First-principles data

orthorhombic SrPdPtP in Imm2, No. 44 / r²SCAN / imaginary part of the dielectric constant due to interband transitions at 3 eV 11 / imaginary part of the dielectric constant due to interband transitions at 5 eV 4.2
orthorhombic AgMnO3 in Cmmm, No. 65 / r2SCAN+U / imaginary part of the dielectric constant due to interband transitions at 0.5 eV 4.2 / imaginary part of the dielectric constant due to interband transitions at 0.75 eV 4.5 / imaginary part of the dielectric constant due to interband transitions at 1 eV 4.8 / imaginary part of the dielectric constant due to interband transitions at 1.25 eV 4.0 / imaginary part of the dielectric constant due to interband transitions at 1.5 eV 8.7 / imaginary part of the dielectric constant due to interband transitions at 2 eV 8.6
tetragonal Mg2AgGa5 in I4/mmm, No. 139 / r²SCAN / imaginary part of the dielectric constant due to interband transitions at 0.5 eV 118 / imaginary part of the dielectric constant due to interband transitions at 0.75 eV 83 / imaginary part of the dielectric constant due to interband transitions at 1 eV 70 / imaginary part of the dielectric constant due to interband transitions at 1.25 eV 49 / imaginary part of the dielectric constant due to interband transitions at 1.5 eV 36 / imaginary part of the dielectric constant due to interband transitions at 2 eV 19
monoclinic Sr2AgBi2 in C2/m, No. 12 / r2SCAN+rVV10 / imaginary part of the dielectric constant due to interband transitions at 0.5 eV 29 / imaginary part of the dielectric constant due to interband transitions at 0.75 eV 20 / imaginary part of the dielectric constant due to interband transitions at 1 eV 17 / imaginary part of the dielectric constant due to interband transitions at 1.25 eV 12 / imaginary part of the dielectric constant due to interband transitions at 1.5 eV 12 / imaginary part of the dielectric constant due to interband transitions at 2 eV 12